transfer of the cyclic CCHCHCHCH ligand from adsorbed Mo(cyclo[CCHCHCHCH])(CO)₂(NO) to the Mo(110) surface, giving Mo(CO)₂(NO)* and cyclo[CCHCHCHCH]* | harmonic transition-state theory on rev-vdW-DF2 (remark: this method missed its lab check on barriers; the barrier may be far too high, as the path may not begin at the reactant's lowest pose) | log10(k_rev/s⁻¹) at 300 °C, per site at unit coverages: 1.8
surface reaction SiH₂I₂_ad → SiHI₂_ad + H_ad on Si-terminated MoSi₂(112) (tetragonal phase) in the presence of 5.6 coadsorbed I per nm², supercell area of 1.24 nm² | harmonic transition-state theory on RPBE//rev-vdW-DF2 (remark: the surface itself rearranges; the layer rearranges into a higher form than its reference, and a lower one may exist; the barrier may be far too high, as the path may not begin at the reactant's lowest pose; the search may have missed a lower arrangement of the layer) | log10(k_rev/s⁻¹) at 300 °C, per site at unit coverages: 3.0